DFT results

The P(S) defect (next to 4 Cd) in BeCd₄S₅ (#82) (1 in every 15 substituted) was studied in PBEsol (remark: doubtful: the moment doesn't fit the electron count, so bands are partly filled on this k-mesh), where its total spin moment per cell equals 0.851 Bohr magnetons and its largest atomic spin magnetic moment equals 0.184 Bohr magnetons.
Within rSCAN, the (100) surface of Tl2PdHgCl6 (C2/m) (10.3 Å film) is found to have an EA of 4.44 eV.
A (112̄0) slab of ZrTi₃C₂S₂ (#156) (slab thickness = 4.8 Å) was studied in LDA (remark: doubtful: it includes the strain energy of another functional's geometry), where its surface energy γ equals 2.66 J/m^2.
YAsS (Pnma) was studied in HSE06, where its computed largest energy gap near the Fermi level equals 0.287 eV and its computed E_LUMO − E_HOMO equals 0.287 eV.
The As(O) defect (next to 2 Cu) in Ba₂CuO₃ (#71) (1 in every 15 substituted) was studied in PBEsol, where its substitutional energy equals 5.00 eV.
K₂Ag₂TiS₄ (#1) was studied in mBEEF, where its optical absorption threshold at 10 per micron equals 2.312 eV, its reflectance R at λ = 589 nm equals 21.00 %, its refractive index at 589 nm equals 2.650, its extinction coefficient k at 589 nm equals 0.311, its refractive index at 193 nm equals 1.817 and its extinction coefficient k at 193 nm equals 1.056.
Within HSE06, the C(N) defect (site 3 of 4) in In₆N₄PAs (#156) (1 in every 12 substituted) is found to have a computed E_LUMO − E_HOMO of 0.000 eV.
Within r2SCAN, the Cl(Te) defect in Hf₅Te₄ (#87) (1 in every 12 substituted) is found to have an average DOS within approximately ±0.4 eV of the Fermi level of 0.516 states/eV per atom.
Within PBEsol, ordered Cs₀.₂₅Rb₀.₇₅F₂ (#71) (remark: doubtful: the average over energy may be far from the value at the Fermi level itself, and can even change the other way) is found to have an average DOS within approximately ±0.4 eV of the Fermi level of 0.732 states/eV per atom.
Within r2SCAN, a (112̄0) slab of BaHfAs₂ (#194) (slab thickness = 8.0 Å) is found to have a mean distance to the closest neighbouring atom of 2.759 Å, a film thickness (nucleus to nucleus) of 6.750 Å and a shortest nearest-neighbor distance of 2.560 Å.
Within WC, Ru₄Ir (#166) is found to have a computed band gap of 0.00 eV.
Within PBEsol, a (010) slab of Ca₂N₂I (#15) (slab thickness = 6.1 Å) is found to have a surface energy γ of 0.55 J/m^2.
Within r2SCAN+rVV10, the (100) surface of V3Ru4Ni (I4/mmm) (8.4 Å film) is found to have a surface energy γ of 3.09 J/m^2.
A (100) slab of B₂NP (#115) (slab thickness = 7.2 Å) was studied in LDA (remark: doubtful), where its WF equals 5.09 eV.
A (101̄0) slab of MoBiF₆ (#148) (slab thickness = 4.9 Å) was studied in r2SCAN, where its surface energy γ equals 0.29 J/m^2.
Within LDA, a (112̄0) slab of BaPdAg₂ (#166) (slab thickness = 6.9 Å) is found to have an average DOS within approximately ±0.2 eV of the Fermi level of 0.573 states/eV per atom.
A (110) slab of MnPt₂Al (#123) (slab thickness = 8.0 Å) was studied in HSE06 (remark: not the ground state), where its net magnetization equals 1.14 μB/atom.
Au₃Ag₂Zn₂ (#12) was studied in HSE06, where its computed band gap equals 0.00 eV.
A (101) slab of ScAgAs₂ (#129) (slab thickness = 10.7 Å) was studied in PBEsol, where its average DOS within approximately ±0.2 eV of the Fermi level equals 0.425 states/eV per atom.
Within HSE06, As substituting for S in AgCu2GaS4 (I-42m) (1 in 16) is found to have a substitutional energy of 0.87 eV.
A (110) slab of ordered CoIn₀.₂Al₀.₈ (#123) (slab thickness = 8.0 Å) was studied in optPBE-vdW, where its average DOS within approximately ±0.2 eV of the Fermi level equals 0.821 states/eV per atom.
RhCoZnAl (#216) was studied in PBEsol, where its B_0 equals 198 GPa.
Within HSEsol, beta1-Cu₃Al (#225) is found to have an average DOS within approximately ±0.4 eV of the Fermi level of 0.222 states/eV per atom.
Within HSE06, Lu₂ScAlO₆ (#146) is found to have a lattice constant a of 5.320 Å and a lattice parameter c of 15.58 Å.